At the r2SCAN+rVV10 level, Cu6 cluster on Ti(0001) (lowest form found, unreacted with the surface) (remark: this method missed its lab check; a larger cell may hold a lower, longer shape; the slab's magnetism may be an artefact) shows an energy to detach one atom as an isolated adatom of 0.64 eV.
According to RPBE, Mo6 cluster on Cu(100) (lowest form found, unreacted with the surface) (remark: the same calculation in r2SCAN+rVV10 missed its lab check; rests on an intact structure that is metastable against reacting with the surface) has an energy to detach one atom as an isolated adatom of 2.60 eV.
At the DFT-PBEsol level, W6 cluster on Rh(111) (lowest form found, unreacted with the surface) (remark: the same calculation in r2SCAN+rVV10 missed its lab check; a larger cell may hold a lower, longer shape; rests on an intact structure that is metastable against reacting with the surface) shows an energy to detach one atom as an isolated adatom of 0.76 eV.
At the DFT-PBEsol level, Ta5 cluster on Ir(111) (lowest form found, unreacted with the surface) (remark: the same calculation in r2SCAN+rVV10 missed its lab check; rests on an intact structure that is metastable against reacting with the surface) shows an energy to detach one atom as an isolated adatom of 0.11 eV.
According to r2SCAN+rVV10, Sb6 cluster on Ru(0001) (lowest form found, unreacted with the surface) (remark: this method missed its lab check; a larger cell may hold a lower, longer shape; the program warned about an electronic state) has an energy to detach one atom as an isolated adatom of -0.23 eV.
According to DFT-PBEsol, 4 In atoms clustered on an α-cristobalite SiO2(101) surface having 4.9 single surface hydroxyls (one OH per Si) per nm² (lowest form found, unreacted with the surface) (remark: the same calculation in r2SCAN+rVV10 missed its lab check; may include a change of the surface itself; a larger cell may hold a lower, longer shape; the flat form isn't level) has an energy to detach one atom as an isolated adatom of 1.69 eV.
According to r2SCAN+rVV10, the TaC(100)-supported Ir_6 cluster (bare support) (lowest form found, unreacted with the surface) (remark: this method missed its lab check; a larger cell may hold a lower, longer shape) has an energy to detach one atom as an isolated adatom of 0.93 eV.
At the rev-vdW-DF2 level, a 4-atom Pt cluster on Si(111), with one CH3 on each top Si atom (lowest form found, unreacted with the surface) (remark: the same calculation in r2SCAN+rVV10 missed its lab check; may include a change of the surface itself; includes a reaction with the surface; rests on an intact structure that is metastable against reacting with the surface) shows an energy to detach one atom as an isolated adatom of -1.02 eV.
At the r2SCAN+rVV10 level, a 4-atom Ti cluster on the bare (001) surface of tetragonal, β-Mo2N-type W2N (lowest form found, unreacted with the surface) (remark: this method missed its lab check; rests on an intact structure that is metastable against reacting with the surface; the program warned about an electronic state; the slab's magnetism may be an artefact; the surface is metastable, as it has a lower form) shows an energy to detach one atom as an isolated adatom of 1.14 eV.
At the rev-vdW-DF2 level, Ni_6 cluster on monolayer WSe2 (lowest form found, unreacted with the surface) (remark: the same calculation in r2SCAN+rVV10 missed its lab check; rests on an intact structure that is metastable against reacting with the surface) shows an energy to detach one atom as an isolated adatom of 0.74 eV, an energy to split into adsorbed clusters of 4 and 2 atoms of 1.20 eV and an energy to split into adsorbed clusters of 3 and 3 atoms of 1.13 eV.
At the DFT-PBEsol level, Ru_3 cluster on monolayer MoSe2 (lowest form found, unreacted with the surface) (remark: the same calculation in r2SCAN+rVV10 missed its lab check; rests on an intact structure that is metastable against reacting with the surface) shows an energy to detach one atom as an isolated adatom of 2.57 eV.
At the RPBE level, a 6-atom Ag cluster on bare ZrN(100) (lowest form found, unreacted with the surface) (remark: the same calculation in r2SCAN+rVV10 missed its lab check; a larger cell may hold a lower, longer shape; the program warned about an electronic state; a cluster changed between flat and heaped in this method) shows an energy to detach one atom as an isolated adatom of 0.34 eV.
According to rev-vdW-DF2, Mo_3 cluster on monolayer MoTe2 (lowest form found, unreacted with the surface) (remark: the same calculation in r2SCAN+rVV10 missed its lab check; an atom lies within the surface; includes the cost of raising sunken adatoms to the surface; rests on an intact structure that is metastable against reacting with the surface; the flat form isn't level) has an energy to detach one atom as an isolated adatom of 0.14 eV.
At the r2SCAN+rVV10 level, a 5-atom Ta cluster on TiN(111) terminated by a complete O layer at the positions of the next N layer (lowest form found, unreacted with the surface) (remark: this method missed its lab check; a much lower form may have been missed; a larger cell may hold a lower, longer shape; rests on an intact structure that is metastable against reacting with the surface; an idealized termination) shows an energy to detach one atom as an isolated adatom of 0.94 eV.
According to rev-vdW-DF2, Ta_4/1T-HfS2 (monolayer) (lowest form found, unreacted with the surface) (remark: the same calculation in r2SCAN+rVV10 missed its lab check; a much lower form may have been missed; rests on an intact structure that is metastable against reacting with the surface) has an energy to detach one atom as an isolated adatom of 1.49 eV.
At the rev-vdW-DF2 level, a 6-atom Ir cluster on a free monolayer of MoS2, with one top S in 16 missing (lowest form found, unreacted with the surface) (remark: the same calculation in r2SCAN+rVV10 missed its lab check; each separated part has a vacancy of its own; rests on an intact structure that is metastable against reacting with the surface) shows an energy to detach one atom as an isolated adatom of -0.33 eV.